{"compound": "gaseous GaMe(NH2)2", "system": "name: diamido(methyl)gallium", "method": "r2SCAN-D4//ωB97X-D3(BJ)", "remark": "not checked against measurements", "adiabatic ionization energy [eV]": 8.36}
{"compound": "amorphous multicomponent oxide with In, Ga and Zn cations in a mole ratio of 2:1:1", "system": "O atom (bonded to 2 In, 1 Ga and 1 Zn; 4.00 Å from the defect) at interstitial H (charge -1; as H on metal; nearest metals In at 1.7 Å, In at 2.1 Å, Zn at 2.5 Å, In at 3.2 Å and In at 3.4 Å)", "method": "LAK on r2SCAN geometries", "remark": "such values missed their lab check; a learned potential made the glass; usually not the lowest form at this charge; includes a lasting rearrangement of the glass", "quadrupole coupling C_Q of ¹⁷O [MHz]": 1.89}
{"compound": "amorphous HfO2 with 6.7 OH/nm²", "system": "reaction [C2H3O2]* + Hf(MeCp)2Me2 → Me* + [C2H3O2]Hf(MeCp)2Me* (Hf(MeCp)2Me2 = dimethylbis(methylcyclopentadienyl)hafnium) at a full inhibitor layer of acetic acid (bound by AcOH + OH* → C2H3O2* + H2O; 6.7 per nm²), less one molecule per cell,, 1.19 nm² cell", "method": "HSE06-D3(BJ)//r2SCAN+rVV10", "remark": "not checked against measurements; one patch of a glass that a learned potential made", "transition-state energy (relative to the separated reactants) [eV]": 0.88, "activation barrier (from the adsorbed state) [eV]": 1.71, "reaction energy (from the separated reactants to the adsorbed products) [eV]": 0.48}
{"compound": "hydroxylated (110) face of rutile SnO2 with 4.7 terminal OH and 4.7 bridging OH per nm²", "system": "reaction O-H* + MoO2Cl2 → O-MoO2Cl* + HCl (first ligand exchange), 1.29 nm² cell", "method": "transition-state theory on RPBE//r2SCAN+rVV10", "remark": "r2SCAN+rVV10 missed its lab check on barriers; sensitive to the slab's thickness", "log10 of the rate of crossing the barrier in s⁻¹ (from the gas at 1 Torr, per free site, 100 °C)": -11.4, "log10 of the rate of crossing the barrier in s⁻¹ (from the gas at 1 Torr, per free site, 200 °C)": -8.9, "log10 of the rate of crossing the barrier in s⁻¹ (from the gas at 1 Torr, per free site, 300 °C)": -7.2, "log10 of the rate of crossing the barrier in s⁻¹ (from the gas at 1 Torr, per free site, 400 °C)": -6.0}
{"compound": "isolated neutral Tc–Au atom pair", "system": "lowest electronic state found, relative to the separate atoms", "method": "scalar-relativistic CCSD(T)", "remark": "not checked against measurements", "interaction energy (1.5 Å apart) [eV]": 27.77, "interaction energy (1.6 Å apart) [eV]": 17.84, "interaction energy (1.8 Å apart) [eV]": 6.538, "interaction energy (2 Å apart) [eV]": 1.210, "interaction energy (2.2 Å apart) [eV]": -1.138}
{"compound": "MoSi2", "system": "[001] step on the (110) surface, C11b structure, unreconstructed, one layer high, from the vicinal (310) surface with terraces 4.5 Å wide", "method": "LDA on rescaled PBEsol geometries", "remark": "such dipoles came out smaller than the few measured ones", "step dipole moment per period (positive if it lowers the work function) [D]": -0.371}
{"compound": "amorphous-phase In2O3", "system": "In atom (with a share of the trapped electrons; neighbours O at 2.10, 2.17, 2.25, 2.28 and 2.37 Å; nearest metal In at 2.94 Å; 5.31 Å from the defect) at interstitial H (charge -1; as a hydroxyl; nearest metals In at 2.5 Å, In at 2.5 Å, In at 2.6 Å, In at 2.8 Å and In at 2.8 Å)", "method": "LAK ΔSCF on r2SCAN geometries", "remark": "not checked against measurements; a learned potential made the glass; it may ionize in a larger cell; metals trap two of the electrons, and in HSE06 such forms are almost never as stable as charge +1; includes a lasting rearrangement of the glass; without the cell's charged background, about 0.2 eV higher per unit of positive charge", "core-level In 3d binding-energy shift (relative to its element's mean in the defect-free film) [eV]": -0.64}
{"compound": "cubic AlSb", "method": "HSE06 (as a correction to r2SCAN forces)", "lattice constant a [Å]": 6.154, "expt.": "a = 6.14 Å (300 K)"}
{"compound": "reaction AlH2(OSiH3)(g) → AlH2(g) + SiH3O(g)", "method": "PBE0-D3(BJ)//ωB97X-D3(BJ)", "remark": "not checked against measurements", "bond dissociation energy at 0 K [eV]": 5.54}
{"compound": "amorphous-phase InGaZnO4", "system": "Ga atom (neighbours O at 1.82, 1.85, 1.85 and 1.88 Å; nearest metal Zn at 2.82 Å), defect-free, quenched sample 6", "method": "HSE06 ΔSCF on r2SCAN geometries", "remark": "not checked against measurements; a learned potential made the glass", "core-level Ga 2p binding-energy shift (relative to its element's mean in the defect-free film) [eV]": 0.21}
{"compound": "α-quartz SiO2(0001) with 9.7 geminal silanols per nm²", "system": "surface Si atom (bonded to 3 O, and to O of the adsorbate; 1.0 Å below the adsorbate-free surface's top heavy atom) beside reacted atomic O (turned into HO2 (with OH from the slab, on Si)), coverage 0.70 per nm²", "method": "r2SCAN ΔSCF on r2SCAN+rVV10 geometries", "remark": "its lab check passed, but had no case like this; other products may be lower", "core-level Si 2p3/2 binding energy (from the vacuum level of the adsorbate-free surface, calibrated to one measured line) [eV]": 108.63, "core-level Si 2p3/2 binding-energy shift (relative to the substrate's own line) [eV]": -0.06, "initial-state part of the Si 2p3/2 shift (relative to the substrate's own line) [eV]": -0.18, "final-state (screening) part of the Si 2p3/2 shift (relative to the substrate's own line) [eV]": 0.12}
{"compound": "adsorbate reaction SiI* + H* ⟶ HI* + Si* on the (321) surface of molybdenum", "method": "r2SCAN+rVV10//rev-vdW-DF2", "remark": "not checked against measurements", "reaction energy (each species adsorbed separately) [eV]": 0.28}
{"compound": "substitutional defect Ti_Mo in an unsupported 2H-MoSe2 sheet one monolayer thick", "method": "hybrid DFT (HSE06)", "remark": "a lower bound, as the guest's own compounds aren't counted; not checked against measurements", "formation energy when neutral (Mo-rich, with Ti from hcp Ti) [eV]": -0.30, "formation energy when neutral (Se-rich, with Ti from hcp Ti) [eV]": -2.61}
{"compound": "wurtzite ZnO", "space_group": "P63mc", "system": "Ge on Zn's site, charge +2, no free-carrier scattering, 1e20 defects/cm³", "method": "PBEsol (partly with r2SCAN force constants) + T-matrix and Boltzmann transport", "remark": "the same calculation in r2SCAN missed its lab check on dopants that give free carriers; the defect's scattering is probably a little low", "lattice thermal conductivity at 300 K (perpendicular to c) [W/(m K)]": 35.7, "lattice thermal conductivity at 300 K (along c) [W/(m K)]": 38.3}
{"compound": "polar orthorhombic (Pca21) HfO2 with Gd on 12.5% of the cation sites and compensating vacancies on 3.12% of the O sites", "system": "(111) film at +2% biaxial strain, one quasi-random Hf28Gd4O62 cell, single domain, axis 1 the long one and 3 along the polarization as counted from fluorite", "method": "DFT (LDA)", "remark": "not checked against measurements; the polar phase is strongly distorted; functionals disagree widely", "piezoelectric constant e33 [C/m²]": -0.49}
{"compound": "a 5-atom Pt cluster on bare cubic TaN(100), distorted", "system": "lowest form found, unreacted with the surface", "method": "DFT-PBEsol", "remark": "the same calculation in r2SCAN+rVV10 missed its lab check; the program warned about an electronic state; a soft, vacancy-free slab, unlike the real crystal", "binding energy per atom against free atoms (positive if bound) [eV]": 5.86}
{"compound": "w-CoO(0001) with a bridging OH density of 5.7 × 10¹⁴ cm⁻² (Co native oxide model)", "system": "reaction Ru(EtCp)2 → C14H17Ru* + H* (by C-H scission; Ru(EtCp)2 = bis(ethylcyclopentadienyl)ruthenium) at a full inhibitor layer of aniline (bound by aniline + OH* → C6H6N* + H2O; 3.6 per nm²), 1.40 nm² cell", "method": "r2SCAN+rVV10", "remark": "not checked against measurements; other bonds change too", "reaction energy (from the separated reactants to the adsorbed products) [eV]": 0.49}
{"compound": "Ta", "space_group": "Im-3m, no. 229", "system": "substitutional Cu", "method": "optB86b-vdW on r2SCAN geometries", "remark": "not checked against measurements", "solution energy (against bulk Cu) [eV]": 0.71}
{"compound": "the reaction Ru(CH2CHCHCH2)(PhEt)(g) + 8 H2O(g) → Ru(s) + PhEt(g) + 4 CO2(g) + 11 H2(g)", "system": "PhEt: ethylbenzene", "method": "CCSD(T) with measured sublimation enthalpies", "reaction enthalpy at 298 K [eV]": 2.27}
{"compound": "Al(CH3)3I* → Al(CH3)2I* + CH3* on Al-terminated θ-CuAl2(001)", "method": "rev-vdW-DF2", "remark": "this method missed its lab check", "activation barrier from the adsorbed reactant [eV]": 0.36}
{"compound": "ZrAl", "space_group": "Cmcm, no. 63", "system": "Al interstitial", "method": "PBEsol + defect scattering theory", "remark": "not checked against measurements; another form has nearly the same energy", "residual resistivity in the dilute limit (averaged over directions) [μΩ cm per at.%]": 29.1}
{"compound": "Si–Si oxidation reaction between the HO2⁻ anion and the SiHF2–SiH3 molecular cluster model of silicon in water", "system": "3 further explicit waters, etchant at 1 mol/L, multistep oxidation", "method": "r2SCAN-D4/SMD//B3LYP-D4", "remark": "this method missed its lab check; the vibrations don't confirm a saddle", "Gibbs energy of the third transition state relative to the separated reactants (Si-O forms and Si-O breaks, 25 °C) [kJ/mol]": 14.1}
{"compound": "(110)-oriented rutile TiO2 with a bare surface", "system": "reaction Ti* + 4 Hacac(g) → Ti vacancy holding 4 H + Ti(acac)4(g) at a top Ti atom (originally bonded to 5 O), 1.15 nm² cell", "method": "RPBE//r2SCAN+rVV10", "remark": "r2SCAN+rVV10 missed its lab check on which materials etch; sensitive to the slab's thickness", "overall reaction energy per atom removed [eV]": 0.89}
{"compound": "isolated neutral N–Ti atom pair", "system": "lowest electronic state found, spin-unrestricted", "method": "scalar-relativistic r2SCAN", "expectation value of S² (0.1 Å apart)": 0.75, "expectation value of S² (0.125 Å apart)": 0.75, "expectation value of S² (0.15 Å apart)": 0.75, "expectation value of S² (0.2 Å apart)": 0.75, "expectation value of S² (0.25 Å apart)": 0.75, "expectation value of S² (0.3 Å apart)": 0.75}
{"compound": "vitreous ZrO2", "system": "reaction Zr-O + H2O → Zr-OH + H-O of one molecule with one Zr-O bond, at one 1.96 Å bond picked for a low product, with the attacked Zr bonded to 6 O, and the leaving O to 2 Zr at an angle of 146° to the bond", "method": "transition-state theory on r2SCAN+rVV10", "remark": "not checked against measurements; a learned potential made the glass; other bonds change too; the attacked bond doesn't fully break; no tunnelling or back reaction", "log10 of the prefactor in s⁻¹ (including the zero-point term, 25 °C)": 14.7, "log10 of the prefactor in s⁻¹ (including the zero-point term, 400 °C)": 13.9, "log10 of the prefactor in s⁻¹ (including the zero-point term, 900 °C)": 13.7}
{"compound": "amorphous Al2O3 with 7.2 OH per nm²", "system": "reaction [C6H5S]* + MoCl5 → Cl* + [C6H5S]MoCl4 at a full inhibitor layer of benzenethiol (bound by PhSH + OH* → C6H5S* + H2O; 2.7 per nm²), 1.11 nm² cell, gas at 10 Pa", "method": "transition-state theory on optB88-vdW//r2SCAN+rVV10", "remark": "not checked against measurements; a higher saddle may lie on the way; a lower path may exist; from a constrained structure, not a true saddle; in the adsorbed product the ligand only bridges to the surface; one patch of a glass that a learned potential made; the slab has a lower form; the top may be a constrained point on the way into the layer; with estimated vibrations", "log10 of the net rate per site in s⁻¹, ignoring competing reactions (250 °C)": 4.0, "log10 of the net rate per site in s⁻¹, ignoring competing reactions (400 °C)": 3.9, "log10 of the net rate per site in s⁻¹, ignoring competing reactions (550 °C)": 3.3}
{"compound": "aqueous [MoOF(OH)2(H2O)2]", "system": "distorted octahedral, doublet", "method": "B3LYP-D4/C-PCM with no outer waters", "highest harmonic wavenumber [cm-1]": 3834}
{"compound": "4H-SiC", "space_group": "P6_3mc, no. 186", "system": "vanadium replacing Si, on the quasi-cubic site of Si, net spin 0 μB at charge +1 and 1 μB at charge 0", "method": "HISS", "mass-weighted displacement ΔQ between the charge states (+1/0) [amu^½ Å]": 0.63, "largest displacement of an atom between the charge states (+1/0) [Å]": 0.06}
{"compound": "clean Cu(111)", "system": "one impact of a neutral 25 eV O atom, incident along the normal, aimed at a point 0.1 Å from the highest Cu atom, on a line that passes 0.10 Å from Cu at the top and 1.36 Å from Cu 2.1 Å below the top, slab at 0 K, depths below the host's highest atom, negative above it", "method": "r2SCAN molecular dynamics", "remark": "one trajectory, not a mean", "distance from the projectile to its nearest atom (at 0.5 fs) [Å]": 2.91, "distance from the projectile to its nearest atom (at 4.1 fs) [Å]": 2.28, "distance from the projectile to its nearest atom (at 7.6 fs) [Å]": 1.65, "distance from the projectile to its nearest atom (at 12.2 fs) [Å]": 1.05, "distance from the projectile to its nearest atom (at 13.5 fs) [Å]": 1.15, "distance from the projectile to its nearest atom (at 19.1 fs) [Å]": 2.15}
{"compound": "initially clean InP(110) with 4.1 adsorbed HBr molecules per nm²", "system": "reaction HBr(g) → HBr(surface, split or whole), 1.47 nm² cell", "method": "r2SCAN+rVV10", "remark": "this method missed its lab check on metals", "mean reaction energy (from zero up to this coverage) [eV]": -1.94, "mean reaction energy (from 2.0 per nm² up to this coverage) [eV]": -2.01}
{"compound": "wurtzite-type AlN with lanthanum on 16.7% of the cation sites, segregated to every second (0001) plane", "system": "stress-free, Al40La8N48 cell", "method": "DFT (r2SCAN)", "remark": "the same calculation in HSE06 missed its lab check", "theoretical band gap (counting any defect levels) [eV]": 2.44}
{"compound": "gas-phase dissociation SnH3(NiPr2)⁺ → SnH3 + NiPr2⁺ (rearranged)", "method": "ωB97M-V//ωB97X-D3(BJ)", "remark": "not checked against measurements", "dissociation energy at 0 K [eV]": 0.46}